{"formula": "oxygen interstitial in low-density a-InGaZnO₄ with a density of 4.75 g cm⁻³", "case": "at a site where it rests at charge 0 as a peroxide ion, with O bonded to Ga at 1.84 Å, and O bonded to Zn at 1.90 Å, In at 2.18 Å", "xc": "DD-PBE0", "remark": "a learned potential made the glass; not checked against measurements, and a related check on crystals missed; a single hole may be bound too weakly; one site in one model", "effective Hubbard correlation energy U of the defect [eV]": -0.79}
{"formula": "the reaction CH2CCHC* → CH2C* + CHC* on Ir(111)", "xc": "r2SCAN+rVV10//rev-vdW-DF2", "remark": "not checked against measurements", "reaction energy for separately adsorbed reactants and products [eV]": 0.19}
{"formula": "the reaction AlH2Cl* → AlH2* + Cl* on Ru(0001)", "xc": "harmonic transition-state theory on r2SCAN+rVV10//rev-vdW-DF2", "remark": "the same calculation in rev-vdW-DF2 missed its lab check on barriers; the saddle is mainly another motion than the bond's breaking", "log10 k_fwd (s⁻¹) at 200 °C": 3.9, "log10 k_fwd (s⁻¹) at 300 °C": 5.3, "log10 k_fwd (s⁻¹) at 400 °C": 6.4, "common logarithm of the rate constant of the back reaction in s⁻¹ per site, at 300 °C and unit coverages": 8.7, "log10 γ at 300 °C, γ = reaction probability per gas-surface collision": 0.0}
{"formula": "hydroxylated α-cristobalite SiO₂(101) (4.9 OH/nm², single silanols)", "case": "etch step (*O)TiF3 + HF(g) → *OH + TiF4(g) (HF breaking the last Ti-O back bond; once the site has reacted with 2 HF; Ti in place of the reacting Si atom; the site also has a dative bond to *OH), 1.63 nm² slab model", "xc": "HSE06-D3(BJ)//r2SCAN+rVV10 with a ωB97M-V cluster correction", "remark": "r2SCAN+rVV10 missed its lab check on barriers; a higher saddle may lie on the way", "Ea (from the adsorbed state) [eV]": 1.03, "barrier height relative to the separated reactants [eV]": 0.52, "Ea,rev (from adsorbed products) [eV]": 0.64}